amorphous Al2O3 with 7.2 OH per nm², reaction [C4H12NSi]* + Mo(MeCp)(CO)2(NO) → [C4H12NSi]Mo(MeCp)(CO)(NO)* + CO (Mo(MeCp)(CO)2(NO) = dicarbonyl(methylcyclopentadienyl)(nitrosyl)molybdenum) at a full inhibitor layer of bis(dimethylamino)dimethylsilane (bound by SiMe2(NMe2)2 + H* → SiC4H12N* + C2H7N; 1.8 per nm²), 1.11 nm² cell, gas at 10 Pa
functional: transition-state theory on rev-vdW-DF2//r2SCAN+rVV10
remark: not checked against measurements; an unconfirmed saddle; one patch of a glass that a learned potential made; the slab has a lower form; with estimated vibrations
Arrhenius parameter E$_{a}$ for the rate constant from the adsorbed state at 250 °C: 1.94 eV
log10 of the rate constant from the adsorbed state in s⁻¹ at 250 °C: -7.4
base-10 logarithm of the reverse rate coefficient in s⁻¹ at 250 °C: 6.1
log10 of the reactive sticking probability at 250 °C: -21.2

amorphous SiO$_{2}$ with 4.1×10¹⁴ OH/cm², reaction O-H* + Ru(PhEt)(Et-chd) → O-Ru(PhEt)(Et-chd·H)* (Ru(PhEt)(Et-chd) = (1-ethyl-1,4-cyclohexadiene)(ethylbenzene)ruthenium) at a full inhibitor layer of (dimethylamino)trimethylsilane (bound by SiMe3(NMe2) + H* → SiC3H9* + C2H7N; 2.8 per nm²), 1.45 nm² cell, gas at 10 Pa
functional: transition-state theory on r2SCAN+rVV10
remark: not checked against measurements; a higher saddle may lie on the way; a spectator ligand has slipped on or left its metal; an unconfirmed saddle; crowded by its periodic images; one patch of a glass that a learned potential made; the slab has a lower form; with estimated vibrations
Arrhenius parameter E$_{a}$ for the rate constant from the adsorbed state at 250 °C: 3.64 eV
log10 of the prefactor of the reaction from the adsorbed state in s⁻¹ at 250 °C: 13.0
log10 of the rate constant from the adsorbed state in s⁻¹ at 250 °C: -22.1
lg(r$_{f}$ / s⁻¹) per site, reverse reaction excluded, T = 250 °C: -32.1

bare (100) face of TiN, reaction Ru(tmm)(CO)3 → Ru(tmm)(CO)2* + CO* (Ru(tmm)(CO)3 = tricarbonyl(trimethylenemethane)ruthenium) at a full inhibitor layer of benzotriazole (bound by benzotriazole → C6H4N3* + ½ H2; 5.0 per nm²), 1.78 nm² cell, gas at 10 Pa
functional: transition-state theory on optB88-vdW//r2SCAN+rVV10
remark: not checked against measurements; a surface atom is drawn up, over an unknown barrier; from a constrained structure, not a true saddle; its electronic state is in doubt; with estimated vibrations
Arrhenius parameter E$_{a}$ for the rate constant from the adsorbed state at 250 °C: 6.11 eV
log10 of the rate constant from the adsorbed state in s⁻¹ at 250 °C: -47.6
log10 of the reactive sticking probability at 250 °C: -61.4

bare Ru(0001), reaction Ru(EtCp)2 → C14H17Ru* + H* (by C-H scission; Ru(EtCp)2 = bis(ethylcyclopentadienyl)ruthenium) at a full inhibitor layer of ethanethiol (bound by EtSH → C2H5S* + ½ H2; 6.3 per nm²), less one molecule per cell,, 1.57 nm² cell, gas at 10 Pa
functional: transition-state theory on r2SCAN+rVV10
remark: not checked against measurements; an unconfirmed saddle; with estimated vibrations
Arrhenius parameter E$_{a}$ for the rate constant from the adsorbed state at 250 °C: 0.76 eV
log10 of the prefactor of the reaction from the adsorbed state in s⁻¹ at 250 °C: 12.8
log10 of the rate constant from the adsorbed state in s⁻¹ at 250 °C: 5.5
base-10 logarithm of the reverse rate coefficient in s⁻¹ at 250 °C: 8.7
log10 of the reactive sticking probability at 250 °C: -7.5

bare Co(0001), reaction Hf(NMe2)4 → C8H23HfN4* + H* (by C-H scission; Hf(NMe2)4 = tetrakis(dimethylamido)hafnium) at a full inhibitor layer of acetylacetone (enol) (bound by Hacac → C5H7O2* + ½ H2; 2.7 per nm²), 1.47 nm² cell, gas at 10 Pa
functional: transition-state theory on r2SCAN+rVV10
remark: not checked against measurements; from a constrained structure, not a true saddle; the inhibitors move aside, over an unknown barrier; with estimated vibrations
Arrhenius parameter E$_{a}$ for the rate constant from the adsorbed state at 250 °C: 1.91 eV
log10 of the prefactor of the reaction from the adsorbed state in s⁻¹ at 250 °C: 9.9
log10 of the rate constant from the adsorbed state in s⁻¹ at 250 °C: -8.5
log10 of the reactive sticking probability at 250 °C: -21.4

amorphous HfO$_{2}$ with 6.7×10¹⁴ OH/cm², reaction O-H* + GeH4 → O-GeH3* + H2, 1.19 nm² cell, gas at 10 Pa
functional: transition-state theory on ωB97M-V//r2SCAN+rVV10
remark: r2SCAN+rVV10 missed its lab check on sticking probabilities; one patch of a glass that a learned potential made
Arrhenius parameter E$_{a}$ for the rate constant from the adsorbed state at 250 °C: 1.57 eV
log10 of the rate constant from the adsorbed state in s⁻¹ at 250 °C: -4.8
base-10 logarithm of the reverse rate coefficient in s⁻¹ at 250 °C: -1.3
log10 of the reactive sticking probability at 250 °C: -15.4

amorphous Si$_{3}$N$_{4}$ with surface densities of 4.3 NH$_{2}$ and 4.3 NH per nm², reaction N-H* + Ru(tmm)(CO)3 → N-Ru(CO)3(tmm·H)* (Ru(tmm)(CO)3 = tricarbonyl(trimethylenemethane)ruthenium) at a full inhibitor layer of butylamine (bound by BuNH2 → C4H11N*; 1.7 per nm²), 1.16 nm² cell, gas at 10 Pa
functional: transition-state theory on rev-vdW-DF2//r2SCAN+rVV10
remark: not checked against measurements; a higher saddle may lie on the way; an unconfirmed saddle; its edge-sharing tetrahedra may be unusually reactive; one patch of a glass that a learned potential made; the slab has a lower form; with estimated vibrations
Arrhenius parameter E$_{a}$ for the rate constant from the adsorbed state at 250 °C: 1.26 eV
log10 of the rate constant from the adsorbed state in s⁻¹ at 250 °C: 0.2
lg(r$_{f}$ / s⁻¹) per site, reverse reaction excluded, T = 250 °C: -7.8

Mo(110) with a (2×1) overlayer of 0.5 ML O in threefold hollow sites, reaction Hf(NMe2)4 → C8H23HfN4* + H* (by C-H scission, on the surface's metal atoms; Hf(NMe2)4 = tetrakis(dimethylamido)hafnium), 1.12 nm² cell, gas at 10 Pa
functional: transition-state theory on r2SCAN+rVV10
remark: this method missed its lab check on sticking probabilities; a lower path may exist; crowded by its periodic images; other bonds change too; the adsorbed molecule has a nearly broken bond; with estimated vibrations
Arrhenius parameter E$_{a}$ for the rate constant from the adsorbed state at 250 °C: 0.82 eV
log10 of the prefactor of the reaction from the adsorbed state in s⁻¹ at 250 °C: 12.6
log10 of the rate constant from the adsorbed state in s⁻¹ at 250 °C: 4.7

clean Cu(111) surface, reaction HfCp(NMe2)3 → C11H22HfN3* + H* (by C-H scission; HfCp(NMe2)3 = (cyclopentadienyl)tris(dimethylamido)hafnium) at a full inhibitor layer of ethanethiol (bound by EtSH → C2H5S* + ½ H2; 6.1 per nm²), less one molecule per cell,, 1.48 nm² cell, gas at 10 Pa
functional: transition-state theory on r2SCAN+rVV10
remark: not checked against measurements; the inhibitors move aside, over an unknown barrier; with estimated vibrations
Arrhenius parameter E$_{a}$ for the rate constant from the adsorbed state at 250 °C: 1.45 eV
log10 of the prefactor of the reaction from the adsorbed state in s⁻¹ at 250 °C: 12.7
log10 of the rate constant from the adsorbed state in s⁻¹ at 250 °C: -1.2
log10 of the reactive sticking probability at 250 °C: -13.9

clean W(110) surface, reaction HfCp(NMe2)3 → C11H22HfN3* + H* (by C-H scission; HfCp(NMe2)3 = (cyclopentadienyl)tris(dimethylamido)hafnium) at a full inhibitor layer of CF3COOH (bound by CF3COOH → C2OF3* + O* + ½ H2; 3.4 per nm²), less one molecule per cell,, 1.48 nm² cell, gas at 10 Pa
functional: transition-state theory on r2SCAN+rVV10
remark: not checked against measurements; with estimated vibrations
Arrhenius parameter E$_{a}$ for the rate constant from the adsorbed state at 250 °C: 0.04 eV
log10 of the prefactor of the reaction from the adsorbed state in s⁻¹ at 250 °C: 13.1
log10 of the rate constant from the adsorbed state in s⁻¹ at 250 °C: 12.7
log10 of the reactive sticking probability at 250 °C: 0.0

Ge(100)-2×1:H, with a single H on every dimer atom, reaction Ge-H* + PCl3 → Ge-Cl* + PHCl2, 1.28 nm² cell, gas at 10 Pa
functional: transition-state theory on rev-vdW-DF2//r2SCAN+rVV10
remark: this method missed its lab check on sticking probabilities
Arrhenius parameter E$_{a}$ for the rate constant from the adsorbed state at 250 °C: 0.96 eV
log10 of the rate constant from the adsorbed state in s⁻¹ at 250 °C: 3.5
base-10 logarithm of the reverse rate coefficient in s⁻¹ at 250 °C: -0.9
log10 of the reactive sticking probability at 250 °C: -10.9

clean Pt(111) surface, reaction Hf(NMe2)4 → C8H23HfN4* + H* (by C-H scission; Hf(NMe2)4 = tetrakis(dimethylamido)hafnium) at a full inhibitor layer of trimethoxy(propyl)silane (bound by Si(nPr)(OMe)3 → SiC6H15O3* + ½ H2; 1.8 per nm²), less one molecule per cell,, 1.67 nm² cell, gas at 10 Pa
functional: transition-state theory on optB88-vdW//r2SCAN+rVV10
remark: not checked against measurements; with estimated vibrations
Arrhenius parameter E$_{a}$ for the rate constant from the adsorbed state at 250 °C: 0.94 eV
log10 of the rate constant from the adsorbed state in s⁻¹ at 250 °C: 4.1
base-10 logarithm of the reverse rate coefficient in s⁻¹ at 250 °C: 4.3
log10 of the reactive sticking probability at 250 °C: 0.0